First-principles data

r2SCAN-L run on Ta4AlGe [I422] finished: density of states within about 0.4 eV of the Fermi energy = 0.607 states/eV per atom
DFT-HSE06 run on A15 V3Au, +1.6% (110) biaxial strain finished: wavenumber of the lowest-lying optical phonon at the Brillouin zone centre (negative if imaginary) = 98.51 cm^-1
DFT-r2SCAN run on CrWCl5F [P1] (remark: not the ground state; doubtful: it includes the strain energy of another functional's geometry) finished: E_form = -1.29 eV atom⁻¹
DFT-r2SCAN run on PbN3Cl [P21/m], +0.8% uniaxial strain along [001] finished: static relative permittivity = 43.0
r2SCAN+D3(BJ) run on TiSn3S6Te2 [P3m1], ε_[11-20] = -3%, uniaxial (remark: without LO-TO splitting) finished: highest optical phonon frequency at Γ = 360 cm^-1
DFT-PBEsol run on ThNBr [P4/nmm] (remark: doubtful: it relaxed to a cell whose proportions differ from the given one's by over 8%) finished: computed E_gap = 2.37 eV
DFT (LDA) run on SiF4 [I-43m] finished: computed E_gap = 7.59 eV
DFT-PBEsol run on AgCu5 [P4/mmm], ε_[110] = -1.5%, uniaxial finished: density of states within about 0.2 eV of the Fermi energy = 0.293 states/eV per atom
DFT-r2SCAN run on In2AlNSb2 [I-4m2] finished: E_form = 0.06 eV atom⁻¹
DFT (LDA) run on ordered PbGe0.75Sn0.25 [R3m] finished: density of states within about 0.2 eV of the Fermi energy = 0.168 states/eV per atom
HISS run on CaAuP [Amm2] finished: computed E_gap = 0.00 eV
MS1 run on ordered CdSn0.5Ge0.5As2 [I-42m] finished: E_form = -0.07 eV atom⁻¹